Simulation summary

Calculations on an O atom (bonded to 1 In, 1 Ga and 1 Zn; 3.19 Å from the defect) at interstitial H (charge -1; as a hydroxyl; nearest metals Ga at 2.4 Å, In at 2.5 Å, Zn at 2.7 Å, In at 2.9 Å and In at 3.0 Å) in low-density amorphous structure of InGaZnO4 at 4.75 grams per cubic centimetre with DFT-r2SCAN (remark: not checked against measurements; a learned potential made the glass; metals trap two of the electrons, and in HSE06 such forms are almost never as stable as charge +1; without the cell's charged background, about 0.2 eV higher per unit of positive charge; with the core hole its sign may differ) yield an initial-state O 1s binding-energy shift (relative to its element's mean in the defect-free film) of -0.39 eV and an initial-state O 1s binding-energy shift (relative to the same atom without the defect) of -0.28 eV.

Calculations on an O atom (bonded to 2 Ga and 1 Zn; 3.11 Å from the defect) at an O vacancy holding one H (charge -1; as H on metal; the missing O was bonded to 3 Ga; nearest metals Ga at 1.9 Å, Ga at 1.9 Å, Ga at 2.3 Å, Zn at 3.2 Å and Ga at 3.3 Å) in amorphous Ga-Zn oxide (Ga:Zn = 2:1) with DFT-r2SCAN (remark: not checked against measurements; a learned potential made the glass; metals trap two of the electrons, and in HSE06 such forms are almost never as stable as charge +1; without the cell's charged background, about 0.2 eV higher per unit of positive charge; with the core hole its sign may differ) yield an initial-state O 1s binding-energy shift (relative to its element's mean in the defect-free film) of 0.26 eV and an initial-state O 1s binding-energy shift (relative to the same atom without the defect) of 0.09 eV.

With DFT-r2SCAN, we obtain for an O atom (bonded to 1 In and 2 Ga; 3.54 Å from the defect) at interstitial H (charge -1; as a hydroxyl; nearest metals Ga at 2.4 Å, In at 2.4 Å, Zn at 2.5 Å, Zn at 2.7 Å and In at 3.1 Å) in amorphous indium gallium zinc oxide with an atomic ratio of In:Ga:Zn = 2:2:1 (remark: not checked against measurements; a learned potential made the glass; metals trap two of the electrons, and in HSE06 such forms are almost never as stable as charge +1; includes a lasting rearrangement of the glass; without the cell's charged background, about 0.2 eV higher per unit of positive charge; with the core hole its sign may differ) an initial-state O 1s binding-energy shift (relative to its element's mean in the defect-free film) of 0.13 eV and an initial-state O 1s binding-energy shift (relative to the same atom without the defect) of 0.02 eV.

With DFT-r2SCAN, we obtain for an O atom (bonded to 4 Zn; 2.98 Å from the defect) at an O vacancy (charge +2; the missing O was bonded to 1 In and 4 Zn; nearest metals Zn at 2.0 Å, Zn at 2.0 Å, In at 2.3 Å, Zn at 2.8 Å and Zn at 2.9 Å) in amorphous indium-zinc oxide (1:3 In:Zn) (remark: not checked against measurements; a learned potential made the glass; without the cell's charged background, about 0.2 eV higher per unit of positive charge; with the core hole its sign may differ) an initial-state O 1s binding-energy shift (relative to its element's mean in the defect-free film) of 0.36 eV and an initial-state O 1s binding-energy shift (relative to the same atom without the defect) of -0.04 eV.

With DFT-r2SCAN, we obtain for an O atom (bonded to 3 In and 1 Zn; 3.45 Å from the defect) at an O vacancy holding two H (charge +2; as one H on metal and a hydroxyl; the missing O was bonded to 2 In, 1 Ga and 1 Zn; nearest metals In at 1.6 Å, Ga at 2.4 Å, In at 2.5 Å, Zn at 2.8 Å and In at 3.7 Å) in amorphous indium gallium zinc oxide with an atomic ratio of In:Ga:Zn = 4:1:1 (remark: not checked against measurements; a learned potential made the glass; without the cell's charged background, about 0.2 eV higher per unit of positive charge; with the core hole its sign may differ) an initial-state O 1s binding-energy shift (relative to its element's mean in the defect-free film) of 0.36 eV and an initial-state O 1s binding-energy shift (relative to the same atom without the defect) of 0.23 eV.

With DFT-r2SCAN, we obtain for an O atom (bonded to 1 In, 1 Ga and 2 Zn; 3.84 Å from the defect) at interstitial H (charge -1; as a hydroxyl; nearest metals Zn at 2.4 Å, Ga at 2.5 Å, Zn at 3.0 Å, In at 3.2 Å and Ga at 3.3 Å) in amorphous In-Ga-Zn oxide (In:Ga:Zn = 4:2:3) (remark: not checked against measurements; a learned potential made the glass; it may ionize in a larger cell; metals trap two of the electrons, and in HSE06 such forms are almost never as stable as charge +1; includes a lasting rearrangement of the glass; without the cell's charged background, about 0.2 eV higher per unit of positive charge; with the core hole its sign may differ) an initial-state O 1s binding-energy shift (relative to its element's mean in the defect-free film) of 0.27 eV and an initial-state O 1s binding-energy shift (relative to the same atom without the defect) of 0.03 eV.

Calculations on an O atom (bonded to 2 In and 2 Ga; 2.68 Å from the defect) at an O vacancy holding one H (charge +1; as H on metal; the missing O was bonded to 1 In and 2 Ga; nearest metals Ga at 1.8 Å, In at 2.2 Å, Ga at 2.3 Å, Ga at 3.4 Å and Ga at 3.7 Å) in amorphous In-Ga oxide (In:Ga = 1:5) with DFT-r2SCAN (remark: not checked against measurements; a learned potential made the glass; without the cell's charged background, about 0.2 eV higher per unit of positive charge; with the core hole its sign may differ) yield an initial-state O 1s binding-energy shift (relative to its element's mean in the defect-free film) of 0.47 eV and an initial-state O 1s binding-energy shift (relative to the same atom without the defect) of 0.13 eV.

Calculations on an O atom (bonded to 1 Ga and 2 Zn; 2.34 Å from the defect) at an O vacancy holding two H (charge +2; as one H on metal and a hydroxyl; the missing O was bonded to 2 Ga and 1 Zn; nearest metals Ga at 1.4 Å, Zn at 1.9 Å, Ga at 2.3 Å, Zn at 3.6 Å and Zn at 3.6 Å) in amorphous gallium-zinc oxide (1:5 Ga:Zn) with DFT-r2SCAN (remark: not checked against measurements; a learned potential made the glass; includes a lasting rearrangement of the glass; without the cell's charged background, about 0.2 eV higher per unit of positive charge; with the core hole its sign may differ) yield an initial-state O 1s binding-energy shift (relative to its element's mean in the defect-free film) of -0.22 eV and an initial-state O 1s binding-energy shift (relative to the same atom without the defect) of -0.02 eV.

Calculations on an O atom (neighbours Ga at 1.94 Å (which has 4 O), In at 2.07 Å (4 O), In at 2.19 Å (6 O), In at 2.30 Å (6 O)) in amorphous In-Ga-Zn oxide (In:Ga:Zn = 3:1:1) (defect-free, quenched sample 2) with DFT-r2SCAN (remark: not checked against measurements; a learned potential made the glass) yield an initial-state O 1s binding-energy shift (relative to its element's mean in the defect-free film) of 0.88 eV.